Task: estimate the DFT (r2SCAN) result for the Ba$_2$PdO$_3$(001) surface (space group No. 71).
Answer: E$_{vac}$ − E$_{VBM}$ 2.38 eV

Task: estimate the DFT (r2SCAN) result for the tetragonal SiS$_2$(110) surface.
Answer: E$_{vac}$ − E$_{VBM}$ 7.03 eV

Task: estimate the DFT (r2SCAN) result for the Ba$_3$Y$_4$O$_9$(01$\bar{1}$2) surface (space group No. 155).
Answer: E$_{vac}$ − E$_{VBM}$ 4.13 eV

Task: estimate the r2SCAN+rVV10 result for the ZnGaPS(11$\bar{2}$0) surface (space group No. 160).
Answer: E$_{vac}$ − E$_{VBM}$ 5.89 eV

Task: estimate the DFT (r2SCAN) result for the MgO$_2$(100) surface (space group No. 205).
Answer: E$_{vac}$ − E$_{VBM}$ 5.93 eV

Task: estimate the r2SCAN+rVV10 result for the (110) surface of chalcopyrite MgSiAs2 (space group I-42d).
Answer: E$_{vac}$ − E$_{VBM}$ 5.49 eV

Q: What does DFT (r2SCAN) give for the La$_2$ZnO$_4$(100) surface (space group No. 64)?
A: The E$_{vac}$ − E$_{VBM}$ is 4.85 eV.

Task: estimate the DFT (r2SCAN) result for a (011) slab of huttonite (ThSiO$_4$).
Answer: E$_{vac}$ − E$_{VBM}$ 7.22 eV

Task: estimate the DFT (r2SCAN) result for the Ca$_2$Ga$_2$Se$_2$S$_3$(0001) surface (space group No. 164).
Answer: E$_{vac}$ − E$_{VBM}$ 5.89 eV

Q: What does DFT (r2SCAN) give for the Mg$_3$Se$_2$S(100) surface (space group No. 36)?
A: The E$_{vac}$ − E$_{VBM}$ is 6.67 eV.

Task: estimate the DFT (r2SCAN) result for the (100) surface of rock-salt MgSe (space group Fm-3m).
Answer: E$_{vac}$ − E$_{VBM}$ 5.52 eV

Task: estimate the DFT (r2SCAN) result for the (11-20) surface of CdZn4S5 (space group P3m1).
Answer: E$_{vac}$ − E$_{VBM}$ 6.27 eV